Simulation summary

Calculations on adsorbed Ir(c-CCHCHCHCH)(C2H4)2 on Ir(100) with RPBE//rev-vdW-DF2 (remark: the same calculation in rev-vdW-DF2 missed its lab check; an adsorbate's ring lies on the surface, and has nearly left its metal) yield a formation energy relative to Ir(s), CH4(g) and H2(g) of 9.73 eV. Calculations on an N dangling bond (backed by two Si) with added H near the interface of Si3N4 on the polar faces of Al0.25Ga0.75N (2.6 Å into the amorphous Si3N4 from interface 2, the N face, (000-1), of Al0.25Ga0.75N against Si3N4) with r2SCAN (remark: one site in one model; a lower structure may be missing; not checked against measurements) yield an energy of reaction for passivation, with the atomic chemical potential fixed by H2 molecules and EF at the centre of the Al0.25Ga0.75N band gap (negative if energy is released) of -1.76 eV. Calculations on interstitial O near the interface of amorphous HfO2 on amorphous In2O3 (6.9 Å into the amorphous In2O3 from interface 1, bonded to 2 O at charge +2, bonded to 4 In at charge -2, Fermi level at the VBM of amorphous In2O3, against O2 molecules) with HSE06 (remark: one site in one model; its depth differs with its charge; not checked against measurements) yield a formation energy, charge state +2 of -2.04 eV, a formation energy, charge state +1 of -0.57 eV, a formation energy, charge state -1 of 3.33 eV and a formation energy, charge state -2 of 4.53 eV. With a mean-field microkinetic model on RPBE//rev-vdW-DF2 (worse than guessing on published processes), we obtain for thermal atomic layer deposition of rhodium on the Rh(111) surface with Rh(Me-amd)(CO)2 followed by HI and then H2 (doses: 10 Pa for 2 s then 100 Pa for 10 s then 100 Pa for 10 s, with 5 s purges, Me-amd: N,N'-dimethylacetamidinate) (remark: this model missed its lab check; the model has no sink for the precursor's carbon, so any that stays limits growth; unlimited, CVD-like growth from an endless supply of gas; not yet steady) a net Rh gain per ALD cycle at a substrate temperature of 100 °C of 0.91 atoms/nm².